[r²SCAN] pyrochlore Ca2Sb2O7: calculated energy gap = 0.5 eV [experiment: Ca2Sb2O7 (Imma): band gap 4.02 eV]
[r²SCAN] AlCo9 [P4/m]: calculated energy gap = 0.0 eV